Crystal, Case, Functional, Remark, Energy of the initial state with respect to the neutral dangling bond plus free HF [eV], Energy of the transition state with respect to the neutral dangling bond plus free HF [eV], Energy of the reaction-path end point relative to the neutral dangling bond and HF at infinite separation [eV], E(separated products) − E(separated reactants) [eV]
a C dangling bond (backed by three Si) near the interface of SiO2 on the polar faces of 4H-SiC, "0.8 Å into the 4H-SiC from interface 2, the C face, (000-1), of 4H-SiC against SiO2, total charge 0, reaction: C• + HF → C-F + H", hybrid DFT (HSE06), one path at one site in one model; not checked against measurements, 0.72, 3.37, 2.28, 2.19